1. zinc-blende GaP (F-43m), Zn on Ga's site next to Zn on Ga's site, charge -1, spin 1/2, about C2v symmetry, nucleus: P with 4 Ga at 2.36 to 2.38 Å, 7.7 Å from the atom with the most spin, mean of 2 alike: hybrid DFT (HSE06) (remark: probably depends on the cell's size; the isotropic part lacks core polarization) principal ³¹P hyperfine value (smallest in size) -1.44 MHz, principal ³¹P hyperfine value (middle in size) -1.85 MHz, principal ³¹P hyperfine value (largest in size) 32.7 MHz
2. hafnon (HfSiO4), vacancy-phosphorus pair (V_Hf–P_Si), charge 0, spin 1/2, about C1 symmetry, nucleus: P with 4 O at 1.50 to 1.56 Å, part of the defect, 4.4 Å from the atom with the most spin: hybrid DFT (HSE06) (remark: this charge is never the stable one; the isotropic part lacks core polarization) principal ³¹P hyperfine value (smallest in size) 0.39 MHz, principal ³¹P hyperfine value (middle in size) -0.61 MHz, principal ³¹P hyperfine value (largest in size) -0.68 MHz
3. zinc-blende InP, hydrogen interstitial (H_i), charge 0, spin 1/2, about C3v symmetry, nucleus: P with 4 In at 2.55 to 2.58 Å, 2.58 Å from the atom with the most spin, mean of 3 alike: hybrid DFT (HSE06) (remark: this charge is never the stable one; the isotropic part lacks core polarization) principal ³¹P hyperfine value (smallest in size) 146 MHz, principal ³¹P hyperfine value (middle in size) 149 MHz, principal ³¹P hyperfine value (largest in size) 203 MHz